PtTaNbTe₆ (Cm, No. 8) by hybrid DFT (HSE06) (remark: doubtful: it includes the strain energy of another functional's geometry) → mixing energy relative to PtNb₂Te₆ and PtTa₂Te₆ in the C2/m structure 0.093 meV/atom